Al3In2As3Sb2 (Imm2) (+1.5% biaxial strain parallel to (001)) was studied in HSE, where its longest distance from In to its first shell of neighbours equals 2.775 Å and its strain normal to the (001) plane equals -1.524 %.